Computed values

* low-density amorphous InGaZnO4 (5.24 g/cm³), O atom (of a hydroxyl; neighbours In at 2.17 Å (which has 6 O), In at 2.17 Å (6 O); H at 0.973 Å; 0.97 Å from the defect) at interstitial H (charge +1; as a hydroxyl; nearest metals In at 2.4 Å, In at 2.6 Å, Ga at 2.9 Å, Ga at 3.0 Å and Zn at 3.2 Å): r²SCAN (remark: not checked against measurements; a learned potential made the glass; without the cell's charged background, about 0.2 eV higher per unit of positive charge; with the core hole its sign may differ) initial-state O 1s core-level shift (CLS) from the mean O binding energy in the defect-free film 0.88 eV, O 1s binding energy shift in the initial-state approximation, relative to the same atom without the defect 1.29 eV